Calculated properties

With DFT (LDA), we obtain for the IrCoPtAl(110) surface (space group P4mm, tetragonal) (d<sub>slab</sub> = 3.9 Å) a net magnetization of 0.53 μ_B/atom.

With PET-OMAD-S (machine-learned potential), we obtain for S substituting for Cl (site 1 of 3) in Ru2Cl5Br (space group Amm2) (1 in 20) (remark: doubtful: it includes the strain energy of another functional's geometry) a substitution energy of 0.62 eV.

Calculations on Ge<sub>8</sub>SSe<sub>5</sub>Te<sub>2</sub> (space group Pm, monoclinic) with rVV10 yield a calculated max. energy gap near E<sub>F</sub> of 0.723 eV and a calculated energy of the lowest unoccupied state relative to the highest occupied state of 0.723 eV.

Calculations on the TiVGe(100) surface (space group Pnma, orthorhombic) (d<sub>slab</sub> = 9.9 Å) with DFT-r2SCAN (remark: doubtful: the cells may be in different spin or electronic states, so their differences needn't come from the stated change) yield a surface energy σ of 2.82 J/m^2.

With DFT-HSE06, we obtain for substitutional iridium on the osmium site in UOs<sub>3</sub>B<sub>2</sub> (space group P6/mmm, hexagonal) (11.1% Ir-doped) a density of states within about 0.4 eV of the Fermi energy of 0.312 states/eV per atom, an electron spin polarization in an energy window around E<sub>F</sub> of 24.17 %, a total spin magnetic moment of the cell of 3.763 Bohr magnetons and a largest single-site spin moment (m<sub>max</sub>) of 1.780 Bohr magnetons.

Calculations on LaCu2SnSb (space group P4/nmm) with DFT-HSE06 yield a density of states within about 0.2 eV of the Fermi energy of 0.084 states/eV per atom.

Calculations on Zn<sub>2</sub>Ge<sub>2</sub>AsSb<sub>3</sub> (space group C2, monoclinic) with DFT-r2SCAN yield a density ρ of 5.520 g/cm3, a mean nearest-neighbour distance of 2.528 angstrom, a cell length a of 13.31 angstrom, a cell length b of 6.023 angstrom, a cell parameter along the c axis of 6.003 angstrom and an angle between the a and c axes of the conventional cell of 116.4 degrees.

With DFT-HSE06, we obtain for In substituting for Ge in AgCuHgGeTe4 (space group I-4) (1 in 4) a substitution energy of -0.47 eV.

Calculations on the (010) surface of InAl4As3Sb2 (space group Cm) (6.3 Å film) with DFT-HSE06 yield a calculated minimum vertical band gap of 1.031 eV.

Calculations on the Sc<sub>6</sub>As<sub>5</sub>Se(010) surface (space group C2/m, monoclinic) (d<sub>slab</sub> = 5.7 Å) with DFT (LDA) yield a vacuum work function of 3.98 eV.

Calculations on Zr6NO (space group R32) with DFT-r2SCAN yield a density of states within about 0.4 eV of the Fermi energy of 0.655 states/eV per atom.

With DFT-r2SCAN, we obtain for ScCuSnSe<sub>2</sub>Te (space group Cmcm, orthorhombic) an average volume per atom of 24.1 Å^3/atom.

With DFT-PBEsol, we obtain for CsBH<sub>4</sub> (space group F-43m, cubic) a calculated minimum vertical band gap of 5.463 eV.

With N12, we obtain for the Sc<sub>5</sub>AsSe<sub>5</sub>(100) surface (space group C2/m, monoclinic) (d<sub>slab</sub> = 5.7 Å) a density of states within about 0.2 eV of the Fermi energy of 0.485 states/eV per atom.

Calculations on the SrCoGe<sub>2</sub>(11-20) surface (space group R-3m, rhombohedral) (d<sub>slab</sub> = 6.0 Å) with DFT-PBEsol yield a surface energy σ of 1.04 J/m^2.

Calculations on Y<sub>2</sub>IrNiZn (space group Imm2, orthorhombic) with DFT-PBEsol yield an average volume per atom of 18.7 Å^3/atom.

Calculations on substitutional lead on the silver site (site 1 of 2) in Ag<sub>2</sub>TlAlS<sub>4</sub> (space group I-4, tetragonal) (1-in-8 replacement) with DFT-HSE06 yield a calculated energy of the lowest unoccupied state relative to the highest occupied state of 0.000 eV.

With DFT-PBEsol, we obtain for the Ta<sub>6</sub>RhPt<sub>5</sub>(001) surface (space group Immm, orthorhombic) (d<sub>slab</sub> = 11.8 Å) a vacuum work function of 4.56 eV.

Calculations on Fe<sub>2</sub>PdNi<sub>2</sub> (space group P4/mbm, tetragonal) with TASK yield a net magnetization of 1.63 μ_B/atom.

Calculations on CdSnBi<sub>2</sub> (space group I-42d, tetragonal) with DFT-r2SCAN yield a formation enthalpy of 0.05 eV/atom.

With HSE03, we obtain for the Hf<sub>2</sub>Nb<sub>2</sub>CN<sub>2</sub>(100) surface (space group Imm2, orthorhombic) (d<sub>slab</sub> = 4.4 Å) a vacuum work function of 3.16 eV.

With DFT-HSE06, we obtain for substitutional tungsten on the cadmium site in α-CdP<sub>2</sub> (1-in-8 replacement) (remark: doubtful: it includes the strain energy of another functional's geometry) a substitution energy of 3.10 eV.

Calculations on PdTl<sub>2</sub>Br<sub>2</sub>Cl<sub>4</sub> (space group I4/mmm, tetragonal) with DFT-r2SCAN yield an average volume per atom of 27.6 Å^3/atom.

With DFT-r2SCAN, we obtain for a (110) thin film of Fe<sub>4</sub>PtNi (slab thickness of about 8 Å, indexed in the ordered cell, Fe atoms nearest the surface replaced with Cu) a density of states within about 0.2 eV of the Fermi energy of 0.678 states/eV per atom, an electron spin polarization in an energy window around E<sub>F</sub> of -50.89 % and a largest single-site spin moment (m<sub>max</sub>) of 3.105 Bohr magnetons.

Calculations on Pt4S5Te3 (space group Pm) with r2SCAN+rVV10 yield a density of states within about 0.4 eV of the Fermi energy of 0.217 states/eV per atom.

With DFT-r2SCAN, we obtain for a neutral gallium vacancy in AgGa<sub>2</sub>Se<sub>4</sub> (space group P-42m, tetragonal) (supercell size: 28 atoms) a density of states within about 0.4 eV of the Fermi energy of 0.354 states/eV per atom.

With DFT (LDA), we obtain for a neutral Ru interstitial in Nb8RuAl3C4 (space group Imm2) (32-atom cell, from the pure elements) (remark: doubtful: it includes the strain energy of another functional's geometry) an E<sub>f</sub> of -0.13 eV.

With DFT-HSE06, we obtain for the SrRhSn(100) surface (space group P4/nmm, tetragonal) (d<sub>slab</sub> = 11.2 Å) a density of states within about 0.2 eV of the Fermi energy of 0.375 states/eV per atom.

With DFT-r2SCAN, we obtain for Hf<sub>2</sub>S (space group P6<sub>3</sub>/mmc, hexagonal) a density of states within about 0.2 eV of the Fermi energy of 0.376 states/eV per atom.

Calculations on a neutral Zr vacancy (site 2 of 2) in Zr2TiMoC4 (space group R3m) (32-atom cell) with BEEF-vdW yield a density of states within about 0.4 eV of the Fermi energy of 0.366 states/eV per atom.

Calculations on the CdHg<sub>2</sub>S<sub>3</sub>(100) surface (space group Imm2, orthorhombic) (d<sub>slab</sub> = 12.4 Å) with DFT-HSE06 yield a mean nearest-neighbour distance of 2.497 angstrom, a film thickness measured between the outermost atomic centers of 10.79 angstrom and a minimum atomic pair distance r<sub>min</sub> of 2.462 angstrom.

Calculations on the MgCdSSe(010) surface (space group Pmc2<sub>1</sub>, orthorhombic) (d<sub>slab</sub> = 21.5 Å) with DFT-r2SCAN yield a surface energy σ of 0.40 J/m^2.